Simulation summary

We ran r2SCAN+U on NiCr2O4 (I41/amd) and found that its principal component of the electric field gradient at the nickel site is 5.74 ×10²¹ V/m², its nickel electric field gradient (EFG) asymmetry parameter is 0.76, its modulus of the nickel nuclear quadrupole coupling e²Qq/h is 22.5 MHz, its highest zero-field quadrupole resonance frequency of the Ni nuclei is 12.3 MHz, its principal component of the electric field gradient at the chromium site is -1.61 ×10²¹ V/m² and its chromium electric field gradient (EFG) asymmetry parameter is 0.31.
We ran r²SCAN on RhIr₂ (Immm) and found that its shear modulus of elasticity is 215 GPa, its E-modulus is 535 GPa, its transverse contraction ratio is 0.24, its crystallographic density Dx is 19.2 g/cm^3, its K is 349 GPa and its universal elastic anisotropy (AU) is 0.20.